Q: What does PET-OMat-S (machine-learned potential) give for PbGe2Se3 in #63 (remark: doubtful: the cell and its end members may not have kept one structure)?
A: The formation energy referenced to the P63/mmc phases of PbSe and GeSe is 25.40 meV/atom.

Q: What does HSE12s give for PbGe5Se6 in #189 (remark: doubtful: the cell and its end members may not have kept one structure)?
A: The formation energy referenced to the P63/mmc phases of PbSe and GeSe is 12.25 meV/atom.